DFT results

monoclinic thallium calcium thorium selenide (Tl2CaThSe4) (P2/m) | r2SCAN+rVV10 | electric field gradient V_zz at Ca: 0.75 ×10²¹ V/m² | (V_xx − V_yy)/V_zz at the Ca site: 0.22 | Ca quadrupolar coupling constant C_Q (absolute value): 0.741 MHz | highest nuclear quadrupole resonance frequency of calcium: 0.158 MHz | electric field gradient V_zz at Th: -13.3 ×10²¹ V/m² | (V_xx − V_yy)/V_zz at the Th site: 0.96
FePdP6 (C2/m) | r²SCAN | electric field gradient V_zz at Fe: -2.68 ×10²¹ V/m² | (V_xx − V_yy)/V_zz at the Fe site: 0.53
hexagonal intermetallic Zr2PdGa3 (P63/mmc) | r²SCAN | electric field gradient V_zz at Zr: 1.11 ×10²¹ V/m² | (V_xx − V_yy)/V_zz at the Zr site: 0.00 | Zr quadrupolar coupling constant C_Q (absolute value): 4.70 MHz | highest nuclear quadrupole resonance frequency of zirconium: 1.41 MHz | electric field gradient V_zz at Pd: 2.66 ×10²¹ V/m² | (V_xx − V_yy)/V_zz at the Pd site: 0.00
rhombohedral B6C (R-3m) | r²SCAN | electric field gradient V_zz at C: 10.4 ×10²¹ V/m² | (V_xx − V_yy)/V_zz at the C site: 0.00
monoclinic calcium hafnium ruthenium oxide (Ca2HfRuO6) (P21/c) | r²SCAN | electric field gradient V_zz at Ca: -2.11 ×10²¹ V/m² | (V_xx − V_yy)/V_zz at the Ca site: 0.06 | Ca quadrupolar coupling constant C_Q (absolute value): 2.08 MHz | highest nuclear quadrupole resonance frequency of calcium: 0.446 MHz | electric field gradient V_zz at Hf: -4.88 ×10²¹ V/m² | (V_xx − V_yy)/V_zz at the Hf site: 0.87
orthorhombic rubidium lithium copper chloride (RbLiCu2Cl4) (I222) | r2SCAN+rVV10 | electric field gradient V_zz at Cl: 9.34 ×10²¹ V/m² | (V_xx − V_yy)/V_zz at the Cl site: 0.20 | Cl quadrupolar coupling constant C_Q (absolute value): 18.4 MHz | highest nuclear quadrupole resonance frequency of chlorine: 9.28 MHz
monoclinic sodium silver plutonium bromide (Na2AgPuBr6) (P21/c) | r2SCAN+U | electric field gradient V_zz at Na: -0.45 ×10²¹ V/m² | (V_xx − V_yy)/V_zz at the Na site: 0.91 | Na quadrupolar coupling constant C_Q (absolute value): 1.13 MHz | highest nuclear quadrupole resonance frequency of sodium: 0.635 MHz | electric field gradient V_zz at Ag: 3.91 ×10²¹ V/m² | (V_xx − V_yy)/V_zz at the Ag site: 0.51
dolerophanite (Cu2O(SO4)) | r²SCAN | electric field gradient V_zz at S: -1.89 ×10²¹ V/m² | (V_xx − V_yy)/V_zz at the S site: 0.88 | S quadrupolar coupling constant C_Q (absolute value): 3.17 MHz | highest nuclear quadrupole resonance frequency of sulfur: 1.78 MHz